r2SCAN+rVV10 predicts that a 6-atom Re cluster on monolayer WS2 (lowest form found, unreacted with the surface) (remark: this method missed its lab check; rests on an intact structure that is metastable against reacting with the surface) has a fragmentation energy, N → 4 + 2 atoms, both fragments adsorbed of 5.89 eV and a fragmentation energy, N → 3 + 3 atoms, both fragments adsorbed of 6.46 eV.

r2SCAN+rVV10 gives a 6-atom Ir cluster on α-cristobalite SiO2(101) with 4.9 NH2 per nm² (lowest form found, unreacted with the surface) (remark: this method missed its lab check; may include a change of the surface itself; includes a change of depth between the clusters; rests on an intact structure that is metastable against reacting with the surface; the surface is metastable, as it has a lower form) a fragmentation energy, N → 4 + 2 atoms, both fragments adsorbed of 3.68 eV.